Simulation summary

DFT (r2SCAN) gives Cu3Au-type NaPb$_{3}$ (at the r2SCAN equilibrium geometry) an areal ballistic conductance for transport normal to the (001) plane of 0.688 ×10¹⁵ S/m², an areal ballistic conductance for transport normal to the (110) plane of 0.744 ×10¹⁵ S/m² and an areal ballistic conductance for transport normal to the (111) plane of 0.759 ×10¹⁵ S/m².

DFT-PBEsol predicts that rhombohedral CaIr$_{3}$Si$_{7}$ in R$\bar{3}$c, #167 (at the r2SCAN equilibrium geometry) has an areal ballistic conductance for transport normal to the (0001) plane of 0.186 ×10¹⁵ S/m², an areal ballistic conductance for transport normal to the (10$\bar{1}$0) plane of 0.268 ×10¹⁵ S/m², an areal ballistic conductance for transport normal to the (11$\bar{2}$0) plane of 0.271 ×10¹⁵ S/m² and an areal ballistic conductance for transport normal to the (10$\bar{1}$1) plane of 0.260 ×10¹⁵ S/m².